Computed values

1. elementary step HCN* → CN* + H* on the Si-terminated (110) surface of Mo3Si at a preadsorbed Si coverage of 17.7 nm⁻², 1.35 nm² cell: r2SCAN+rVV10//rev-vdW-DF2 (remark: the same calculation in rev-vdW-DF2 missed its lab check on clean surfaces' barriers; the surface itself rearranges; the layer rearranges into a lower form than its reference; the search may have missed a lower arrangement of the layer; the saddle is mainly another motion than the bond's breaking) reverse activation energy relative to the separately adsorbed products 0.79 eV
2. SiH3CH3* → CH3* + SiH3* on the Co/Si-terminated CoSi(100) surface with 20.5 preadsorbed Co atoms/nm², 1.17 nm² cell: rev-vdW-DF2 (remark: this method missed its lab check on clean surfaces' barriers; an adsorbed state may be short-lived; the path may rise further; only an estimate, as no saddle converged; further bonds break past the saddle) reverse activation energy relative to the separately adsorbed products 0.72 eV
3. the reaction CH3CH2OH* → CH2CH2OH* + H* on Ir(111) precovered with 7.8 Cl per nm², 1.03 nm² cell: RPBE//rev-vdW-DF2 (remark: the layer rearranges into a higher form than its reference, and a lower one may exist; the barrier may be too high, as the path starts above the reactants' lowest state; the search may have missed a lower arrangement of the layer) reverse activation energy relative to the separately adsorbed products 0.42 eV
4. step SiH3Cl* → SiH3* + Cl* on Cl-precovered CsCl-type RuSi(110) (Ru/Si termination, 7.2 Cl nm⁻²), 0.97 nm² cell: optB88-vdW//rev-vdW-DF2 (remark: the same calculation in rev-vdW-DF2 missed its lab check on clean surfaces' barriers; the saddle has no imaginary mode on a rigid slab; the surface itself rearranges; the layer rearranges into a higher form than its reference, and a lower one may exist) reverse activation energy relative to the separately adsorbed products 0.61 eV, energy of the activated complex relative to the reactant in the gas phase 0.12 eV, E_TS(covered) − E_TS(clean), both relative to the gas phase 0.79 eV
5. the reaction HCOOH* → COOH* + H* on Rh(111) precovered with 1.9 (MeCp) per nm², 1.57 nm² cell: RPBE//rev-vdW-DF2 reverse activation energy relative to the separately adsorbed products 0.92 eV